Simulation summary

- NiCl on δ-Ni2Si(100) in the b < a < c setting, Ni-terminated, precovered with O (9.6 nm⁻²), 1.05 nm² cell: rev-vdW-DF2 (remark: the surface itself rearranges; the layer rearranges into a lower form than its reference; the layer has a lower arrangement that the search missed; may include a further rebuilding of the surface) shortest bond from adsorbate Ni to surface Ni 2.52 angstrom, minimum adsorbate–surface Ni–Si distance 2.75 angstrom, minimum adsorbate–surface Cl–Ni distance 2.32 angstrom, internal Ni-Cl bond length of the adsorbate 2.20 angstrom